Calculated properties

r2SCAN+rVV10 run on α-cristobalite SiO2(101) surface with 4.9 single silanol groups per nm², gain peak (mostly the antisymmetric deformation of CH3 bonded to In) in the infrared difference spectrum (after less before, reacting groups only, field normal to the surface, 20 cm-1 line width) of the step O-H* + InMe3 → O-InMe2* + CH4, cell area 1.6 nm² (remark: such values missed their lab check in r2SCAN+rVV10; the product may have lower forms) finished: harmonic frequency = 1444 cm^-1
rev-vdW-DF2 run on H-terminated Si(111) (one H per surface Si atom), band of the torsion of CH3 bonded to N (mixed with the torsion of CH3 bonded to C; Hf-N stretch of N bonded to two C and Hf; one mode per cell) at the reacting site after the step Si-H* + Hf(NEtMe)4 → Si-Hf(NEtMe)3* + HNEtMe, cell area 1.2 nm² (remark: the product may have lower forms) finished: harmonic frequency = 293 cm^-1